DFT results

reaction Si(CH3)(N(C(CH3)(NCH3))(CH3))* → Me-amd* + SiCH3* on Cu(111), Me-amd: N,N'-dimethylacetamidinate | r2SCAN+rVV10//rev-vdW-DF2 (remark: the same calculation in rev-vdW-DF2 missed its lab check) | ETS − EIS, with the adsorbed reactant as initial state 0.40 eV
bond scission of adsorbed Ta(CH₃)₃Cl₂ that gives Ta(CH₃)₂Cl₂* and CH₃* on the Si-terminated (101̄2) surface of TaSi₂ | optB88-vdW//rev-vdW-DF2 (remark: the same calculation in rev-vdW-DF2 missed its lab check) | ETS − EIS, with the adsorbed reactant as initial state 0.29 eV | Ea,app (from the gas-phase reactant) -0.80 eV
the reaction NH3* → NH2* + H* on Ir(111) precovered with 7.8 F per nm², 1.03 nm² cell | rev-vdW-DF2 (remark: this method missed its lab check on clean surfaces' barriers) | ETS − EIS, with the adsorbed reactant as initial state 2.12 eV | reverse activation energy relative to the separately adsorbed products 0.92 eV | TS energy shift, covered minus clean surface, gas-referenced -0.62 eV
C₂H₆(ads) → C₂H₅(ads) + H(ads) on TiN(100) with mixed N/Ti termination | rev-vdW-DF2 (remark: this method missed its lab check) | ETS − EIS, with the adsorbed reactant as initial state 1.45 eV | Ea,app (from the gas-phase reactant) 1.19 eV
MoONCl₃* decomposition to MoONCl₂* + Cl* over Mo/N-terminated β-Mo₂N(001) | rev-vdW-DF2 (remark: this method missed its lab check) | ETS − EIS, with the adsorbed reactant as initial state 0.28 eV
elementary step CCCCC* + * → CCC* + C2* on Mo(110) | rev-vdW-DF2 (remark: this method missed its lab check) | ETS − EIS, with the adsorbed reactant as initial state 0.59 eV
the reaction OH* → H* + O* on Ru(10-11) | r2SCAN+rVV10//rev-vdW-DF2 (remark: the same calculation in rev-vdW-DF2 missed its lab check) | ETS − EIS, with the adsorbed reactant as initial state 0.83 eV
the reaction CHC(C)O* → CCO* + CH* on Rh(211) | optB88-vdW//rev-vdW-DF2 (remark: the same calculation in rev-vdW-DF2 missed its lab check) | ETS − EIS, with the adsorbed reactant as initial state 1.03 eV
the reaction SiClCH3* → CH3* + SiCl* on Si-terminated NiSi2(111) | rev-vdW-DF2 (remark: this method missed its lab check) | ETS − EIS, with the adsorbed reactant as initial state 1.30 eV
the reaction Al(hfac)Cl2* → AlCl2* + hfac* on Al-terminated θ-CuAl2(001), hfac: hexafluoroacetylacetonate | optB88-vdW//rev-vdW-DF2 (remark: the same calculation in rev-vdW-DF2 missed its lab check; DFT didn't follow the whole path) | ETS − EIS, with the adsorbed reactant as initial state 0.95 eV | Ea,app (from the gas-phase reactant) -1.92 eV
the reaction CH3NH* → CH3N* + H* on Si-terminated TiSi(210) (axes b < c < a) | rev-vdW-DF2 (remark: this method missed its lab check) | ETS − EIS, with the adsorbed reactant as initial state 0.76 eV
AlBr₃_ad → AlBr₂_ad + Br_ad on Al-terminated γ-TiAl (110) | optB88-vdW//rev-vdW-DF2 (remark: the same calculation in rev-vdW-DF2 missed its lab check) | ETS − EIS, with the adsorbed reactant as initial state 0.08 eV | Ea,app (from the gas-phase reactant) -2.02 eV
transfer of one H atom from adsorbed cyclo[C(CHCH₃)CHCHCHCH] to the surface, giving cyclo[C(CCH₃)CHCHCHCH]*, on the silicon-terminated (111) facet of CoSi₂ | RPBE//rev-vdW-DF2 | ETS − EIS, with the adsorbed reactant as initial state 0.82 eV | Ea,app (from the gas-phase reactant) 0.59 eV
bond scission of adsorbed CH₃CHCH that gives CH₃CCH* and H* on nickel (111) | optB88-vdW//rev-vdW-DF2 (remark: the same calculation in rev-vdW-DF2 missed its lab check) | ETS − EIS, with the adsorbed reactant as initial state 0.37 eV
reaction Sc(CH3CH(CH2)CH3)Cp2* → ScCp2* + CH3CH(CH2)CH3* on Al/Sc-terminated Al3Sc(111) | RPBE//rev-vdW-DF2 (remark: a pose with a barely broken bond is lower) | ETS − EIS, with the adsorbed reactant as initial state 0.16 eV
CH₃C(CH₂)(CH₃)N(a) → CH₃C(CH₂)CH₃(a) + N(a) on the Si-terminated (112) face of the tetragonal polymorph of WSi₂ | r2SCAN+rVV10//rev-vdW-DF2 (remark: the same calculation in rev-vdW-DF2 missed its lab check) | ETS − EIS, with the adsorbed reactant as initial state 0.78 eV
Al(CH₃)₂ClF* → Al(CH₃)₂F* + Cl* on the Al-terminated Al₃Ta(110) surface | r2SCAN+rVV10//rev-vdW-DF2 (remark: the same calculation in rev-vdW-DF2 missed its lab check) | ETS − EIS, with the adsorbed reactant as initial state 0.74 eV
bond scission of adsorbed CH₃CH(CH₃)NC(CH₃)O that gives CH₃CH(CH₂)NC(CH₃)O* and H* on cobalt (0001) | RPBE//rev-vdW-DF2 | ETS − EIS, with the adsorbed reactant as initial state 0.95 eV
the reaction MoF5* → MoF4* + F* on Si-terminated tetragonal MoSi2(112) | r2SCAN+rVV10//rev-vdW-DF2 (remark: the same calculation in rev-vdW-DF2 missed its lab check; further bonds break past the saddle) | ETS − EIS, with the adsorbed reactant as initial state 0.27 eV | Ea,app (from the gas-phase reactant) -3.14 eV
CHCNC* dissociation into CHC* and CN* on the Al/Ir-terminated IrAl(110) surface | r2SCAN+rVV10//rev-vdW-DF2 (remark: the same calculation in rev-vdW-DF2 missed its lab check) | ETS − EIS, with the adsorbed reactant as initial state 0.29 eV
elementary step CH₃NH₂* → CH₂NH₂* + H* on the Ru/Si-terminated (110) surface of RuSi in the CsCl structure type | r2SCAN+rVV10//rev-vdW-DF2 (remark: the same calculation in rev-vdW-DF2 missed its lab check) | ETS − EIS, with the adsorbed reactant as initial state 1.27 eV | Ea,app (from the gas-phase reactant) -0.01 eV
elementary step SiHF₃* → SiF₃* + H* on the Si-terminated (011) surface of MnP-type RhSi (axes b < a < c) | rev-vdW-DF2 (remark: this method missed its lab check; the saddle is mainly another motion than the bond's breaking) | ETS − EIS, with the adsorbed reactant as initial state 0.03 eV | Ea,app (from the gas-phase reactant) -0.21 eV
AlHF₂(ads) → AlF₂(ads) + H(ads) on NiAl(110) with mixed Al/Ni termination | RPBE//rev-vdW-DF2 | ETS − EIS, with the adsorbed reactant as initial state 0.05 eV | Ea,app (from the gas-phase reactant) -1.26 eV
*Ta(NH₂)I₄ → *Ta(HI)(NH)I₃ on ε-TaN(101̄1) (N-terminated) | RPBE//rev-vdW-DF2 (remark: the barrier may be far too high, as the path may not begin at the reactant's lowest pose; only an estimate, as no saddle converged; a reactant or product has no intact minimum) | ETS − EIS, with the adsorbed reactant as initial state 3.22 eV
bond scission of adsorbed SiCl₂N(CH₃)₂ that gives N(CH₃)₂* and SiCl₂* on the Si-terminated (110) surface of Mo₃Si | RPBE//rev-vdW-DF2 | ETS − EIS, with the adsorbed reactant as initial state 0.58 eV
the reaction SiF3N(CH3)2* → SiF2N(CH3)2* + F* on Co/Si-terminated CoSi(100) | rev-vdW-DF2 (remark: this method missed its lab check) | ETS − EIS, with the adsorbed reactant as initial state 0.71 eV | Ea,app (from the gas-phase reactant) -0.20 eV
the reaction CHCCHCHCHC* → CHCCH* + CHCHC* on Si-terminated IrSi(011) (axes b < a < c) | r2SCAN+rVV10//rev-vdW-DF2 (remark: the same calculation in rev-vdW-DF2 missed its lab check) | ETS − EIS, with the adsorbed reactant as initial state 1.60 eV
elementary step SiF₂N(CH₃)₂* + * → SiFN(CH₃)₂* + F* on C54-TiSi₂(111) with Si termination | rev-vdW-DF2 (remark: this method missed its lab check) | ETS − EIS, with the adsorbed reactant as initial state 0.85 eV
the reaction C2* → 2 C* on Ni/Si-terminated NiSi(111) | RPBE//rev-vdW-DF2 | ETS − EIS, with the adsorbed reactant as initial state 1.99 eV